compound & space group & system & method & result \\
\hline
Sc4InN5 & R-3m & O substituting for N (site 3 of 3), 1 in 15 & r2SCAN meta-GGA & unit-cell parameter a 3.214 Å; c-axis lattice parameter 39.22 Å; mean distance between the dopant and its 6 nearest neighbours 2.334 Å; relative change in mean atomic volume -0.171 % \\
6H-ZnS & #186 & In at the Zn position (site 3 of 3), 1 in 18 & DFT (PBE) & unit-cell parameter a 3.877 Å; c-axis lattice parameter 19.08 Å; mean distance between the dopant and its 4 nearest neighbours 2.608 Å; relative change in mean atomic volume 2.669 % \\
Sn3Si5 & P-43m & - & DFT (PBEsol) & unit-cell parameter a 5.849 Å; ρ 4.121 g/cm3; mean nearest-neighbour (NN) spacing 2.468 Å; average bond length from Sn to its 4 closest atoms 2.580 Å \\
zinc-blende AlAs & F-43m & Sn substituting for As, 1 in 16 & r2SCAN meta-GGA & unit-cell parameter a 5.712 Å; mean distance between the dopant and its 4 nearest neighbours 2.605 Å; relative change in mean atomic volume 1.846 % \\
Re$_{2}$Nb$_{2}$TaSc & #44 & Zr at the Nb position, 8.33% Zr & DFT (PBE) & unit-cell parameter a 5.300 Å; b lattice parameter 5.485 Å; c-axis lattice parameter 7.525 Å; mean distance between the dopant and its 6 nearest neighbours 2.734 Å; relative change in mean atomic volume 0.562 % \\
Pb2Sn4S3Se3 & Pm & - & DFT (PBEsol) & unit-cell parameter a 7.229 Å; b lattice parameter 4.173 Å; c-axis lattice parameter 10.21 Å \\
TaGaCd$_{2}$P$_{4}$ & #25 & - & DFT (PBEsol) & unit-cell parameter a 3.938 Å; b lattice parameter 8.004 Å; c-axis lattice parameter 5.824 Å \\
SnGe & #156 & Ga at the Sn position (site 3 of 4), 1 in 16 & r2SCAN meta-GGA & unit-cell parameter a 4.284 Å; c-axis lattice parameter 14.29 Å; mean distance between the dopant and its 4 nearest neighbours 2.534 Å; relative change in mean atomic volume -1.773 % \\